Simulation summary

## near-interfacial H_i defect in an a-Al2O3/a-SiO2 stack, on the a-SiO2 side, 0.7 Å from interface 1, bonds: 1 O at charge +1, 2 Al at charge -1
HISS results
remark: one site in one model; shallow levels aren't counted; its depth differs with its charge
q(EF = E_VBM), a-Al2O3: 1 e
q at EF = E_CBM of amorphous Al2O3: -1 e

## Si(OEt)4 adsorbed on chlorinated rutile TiO2(110), with 2.6 terminal Cl and 2.6 bridging Cl per nm², undissociated, 0.87 molecules/nm²
HSE06-D3//r2SCAN+rVV10 results
remark: not checked against measurements; depends on the slab's thickness
adsorbate binding energy Eb (more negative = stronger binding): -1.23 eV

## gaseous SnH3(NCO), name: trihydrido(isocyanato)tin
G0W0@ωB97X-D3(BJ)//ωB97X-D3(BJ) results
remark: not checked against measurements
negative of the energy of occupied level 2 relative to vacuum, counted from the highest, degenerate levels grouped: 12.8 eV
negative of the energy of occupied level 3 relative to vacuum, counted from the highest, degenerate levels grouped: 15.1 eV
negative of the energy of occupied level 4 relative to vacuum, counted from the highest, degenerate levels grouped: 15.6 eV
negative of the energy of occupied level 5 relative to vacuum, counted from the highest, degenerate levels grouped: 17.1 eV
negative of the energy of occupied level 6 relative to vacuum, counted from the highest, degenerate levels grouped: 19.0 eV
negative of the energy of occupied level 7 relative to vacuum, counted from the highest, degenerate levels grouped: 28.4 eV

## [VOF(OH)2(H2O)]- in aqueous media, distorted trigonal bipyramidal, doublet
ωB97M-V/SMD//B3LYP-D4 with no outer waters results
V–F Wiberg bond index: 0.50
Wiberg bond index for V–O(oxido): 1.80
vanadium–hydroxo Wiberg bond order (WBO): 0.62
V–OH2 Wiberg bond index: 0.26

## platinum dialuminide (space group No. 225), fluorite structure, (110)[1-10] shear, other stress components relaxed
RPBE results
remark: the same calculation in r2SCAN missed its lab check; in r2SCAN an instability sets in before the peak; the crystal gives way abruptly
ideal shear strength τ_max (first peak of true stress vs. strain): 16.8 GPa

## reaction 5 Ti(CH3)2Cp2(g) + 6 Si2Cl6(g) + 20 H2(g) → Ti5Si3(s) + 9 SiCl4(g) + 30 C2H4(g)
ωB97M-V with measured sublimation enthalpies and rev-vdW-DF2's formation energy of the solid results
remark: this method missed its lab check
ΔH(298 K) of reaction: 3.42 eV

## wurtzite AlN (space group P63mc), S on N's site next to S on N's site, in its lowest form at each charge
r²SCAN results
remark: not checked against measurements
relaxation volume for q = -1, EF at the VBM: 32.1 Å^3
trace of the relaxation volume tensor for q = -1, EF at the CBM: 25.3 Å^3
slope of defect formation energy vs. (001) biaxial tensile strain, charge state -1, Fermi level at VBM: -636 meV/%
strain derivative of the defect formation energy for uniaxial stress along [100] (tensile strain positive), charge state -1, EF at the VBM, minimum over defect orientations: -242 meV/%
strain coefficient of the formation energy (tension positive) for uniaxial loading along [100] with free lateral relaxation, most positive over orientations, charge -1, Fermi level at EV: -196 meV/%

## low quartz (silicon dioxide), S(O)-Al(Si) pair, charge 0, spin 1/2, about C1 symmetry, nucleus: O with 2 Si at 1.62 Å, 3.11 Å from the atom with the most spin
r2SCAN on HSE06 geometries results
electric quadrupole interaction constant eQV_zz/h of O-17: -5.12 MHz
spin density integrated over the atom's Voronoi cell: 0.026 electrons

## isolated slab with 5 metal-atom layers built from bulk P21/c Hf0.5Zr0.5O2 in the (-111) orientation, Hf and Zr ordered on alternate planes, bare slab biaxially strained by -3%
r2SCAN+rVV10 results
remark: this method missed its lab check
bulk-referenced out-of-plane strain between cation planes 1 and 2 (labeled from the higher-vacuum-level side): 1.5 %
bulk-referenced out-of-plane strain between cation planes 2 and 3 (labeled from the higher-vacuum-level side): 1.6 %
bulk-referenced out-of-plane strain between cation planes 3 and 4 (labeled from the higher-vacuum-level side): 1.7 %
bulk-referenced out-of-plane strain between cation planes 4 and 5 (labeled from the higher-vacuum-level side): 1.5 %

## hydroxylated (010) surface of β-Ga2O3 with terminal and bridging OH densities of 5.8 and 5.8 nm⁻², respectively, reaction O-H* + GaBr3 → O-GaBr2* + HBr (first ligand exchange), 1.37 nm² surface cell
rev-vdW-DF2//r2SCAN+rVV10 results
remark: r2SCAN+rVV10 missed its lab check on barriers; a lower path may exist; the path ends above the lowest product, and the step's own rise may be far lower; the saddle may be that of another motion
energetic span of the reaction path, desorption included (largest rise from any state to a later one): 1.16 eV

## amorphous In-Zn-O with In:Zn = 1:5, O atom (bonded to 4 Zn; 3.12 Å from the defect) at an O vacancy holding one H (charge +1; as H on metal; the missing O was bonded to 2 In and 2 Zn; nearest metals Zn at 2.0 Å, In at 2.2 Å, Zn at 2.3 Å, In at 2.4 Å and In at 2.8 Å)
LAK on r2SCAN geometries results
remark: such values missed their lab check; a learned potential made the glass; the sign means little, as η is near 1
oxygen-17 quadrupolar coupling C_Q: -2.90 MHz

## amorphous SiOₓ with x = 1.75 (modelled as Si40O70), reaction Si-Si + HBr → Si-Br + H-Si of one molecule with one Si-Si bond, at one 2.32 Å bond picked as typical, with the attacked Si bonded to 3 O and 1 Si, and the leaving Si to 2 O and 2 Si at angles of 106°, 106° and 117° to the bond, before the molecule comes
r2SCAN+rVV10 results
remark: the glass is a bond-switching model
Bader effective charge of the Si being attacked: 2.26 e
Bader charge of the leaving silicon: 1.89 e

## fluorinated monoclinic HfO2(-111), with 18.3 F per nm², ligand transfer F* + SiH4 → H* + SiH3F, which hands H to a top Hf atom (originally bonded to 5 F and 3 O), 1.31 nm² cell
HSE06-D3(BJ)//r2SCAN+rVV10 results
remark: not checked against measurements; the product has a lower form; the starting site has a lower form; the surface is metastable, as it has a lower form
reaction energy at infinite separation of both reactants and products: 1.00 eV
desorption energy of the product molecule: 0.34 eV

## amorphous HfO2/amorphous Al2O3 heterostructure, O atom (bonded to 1 Al at 1.71 Å and 1 Hf at 1.95 Å with an angle of 152°; 3.2 Å from the defect's centre; 0.4 Å into the amorphous HfO2 from the interface) at an O vacancy with added F (charge +1; 0.1 Å into the amorphous Al2O3 from the interface) in a stack
HSE06 ΔSCF results
remark: atoms' shifts narrowly missed their lab check; one small model of the interface; includes a wider rearrangement of the stack; atoms move off their sites
O 1s BE shift vs. the same atom without the defect: -0.88 eV

## structurally distorted (100)-oriented cubic TaN with a bare surface, B atom (bonded to 3 F, and to N of the surface) of intact adsorbed BF3, adsorbed at a surface density of 0.65 × 10¹⁴ per cm²
RPBE ΔSCF on r2SCAN+rVV10 geometries results
remark: its lab check passed, but had no case like this; the thin slab distorts; the surface is metastable, as it has a lower form; the slab is probably too thin, so it may be 0.4 eV off
B 1s BE (vs. EF, one-point calibration to experiment): 194.41 eV

## bare GaN(10-10), surface Ga atom (bonded to 3 N, and to C of the adsorbate; 0.1 Å above the adsorbate-free surface's top heavy atom; one of 2 alike) beside intact adsorbed hexafluorobutadiene, coverage 1.01 per nm²
r2SCAN ΔSCF on r2SCAN+rVV10 geometries results
remark: its lab check passed, but had no case like this; its calibration, in a metal, may not carry over
Ga 2p3/2 BE (vs. E_vac of the adsorbate-free surface, one-point calibration to experiment): 1121.84 eV